Calculated properties

Within LDA, a substitutional Ta impurity at the Nb site in niobium molybdenum sulfide NbMoS₄ (Cm) (dopant: Ta, 25%) (remark: doubtful) is found to have a near-Fermi-level density of states (DOS, window half-width ≈ 0.4 eV) of 0.433 states/eV per atom.

F substituting for O (site 3 of 5) in Nb3HfO8 (Immm) (1 in 16) was studied in AM05, where its near-Fermi-level density of states (DOS, window half-width ≈ 0.4 eV) equals 0.310 states/eV per atom.

Fe2P-type Pt₂Ge was studied in r2SCAN, where its near-Fermi-level density of states (DOS, window half-width ≈ 0.4 eV) equals 0.220 states/eV per atom.

Within PBEsol, Zn substituting for Cu in CoCuO4 (Cmmm) (1 in 4) is found to have a near-Fermi-level density of states (DOS, window half-width ≈ 0.4 eV) of 0.723 states/eV per atom, a spin polarisation near the Fermi level of -22.42 %, a total spin magnetic moment of the cell of 8.543 μB and a largest on-site spin moment of 0.950 μB.

Pb substituting for Al (next to 8 Al and 4 Mg) in MgAl3 (Cmmm) (1 in 24) was studied in PBEsol, where its near-Fermi-level density of states (DOS, window half-width ≈ 0.4 eV) equals 0.361 states/eV per atom.

Within PBE+D3, a substitutional C impurity at the F site in silver subfluoride (Ag₂F) (P3̄m1) (dopant: C, 11.1%) is found to have a near-Fermi-level density of states (DOS, window half-width ≈ 0.4 eV) of 0.239 states/eV per atom.

the hafnium titanium vanadium nitride Hf₂Ti₂VN₅ (Imm2) was studied in r2SCAN, where its near-Fermi-level density of states (DOS, window half-width ≈ 0.4 eV) equals 0.417 states/eV per atom and its spin polarisation near the Fermi level equals 10.05 %.

A neutral Al-site vacancy (site 4 of 4) in Ti₂WAl₉ intermetallic (P4/mmm) (24-atom simulation cell) was studied in PBEsol, where its near-Fermi-level density of states (DOS, window half-width ≈ 0.4 eV) equals 0.593 states/eV per atom.

Within PBEsol, Co₃IrGa₁₂ intermetallic (Amm2) is found to have a near-Fermi-level density of states (DOS, window half-width ≈ 0.4 eV) of 0.339 states/eV per atom and an energy of mixing ΔE_mix (reference states: IrGa₃ and CoGa₃, both in space group P42/mnm) of -2.438 meV per atom.

Within LDA, Au substituting for Cu in NiAs-type SnCu (P63/mmc) (6.25% Au) is found to have a near-Fermi-level density of states (DOS, window half-width ≈ 0.4 eV) of 0.305 states/eV per atom.

CoRuCu₂Al₈ intermetallic (I4/mmm) was studied in PBE, where its near-Fermi-level density of states (DOS, window half-width ≈ 0.4 eV) equals 0.424 states/eV per atom.

ZrTi3Si4 (Pm) was studied in LDA, where its near-Fermi-level density of states (DOS, window half-width ≈ 0.4 eV) equals 0.409 states/eV per atom.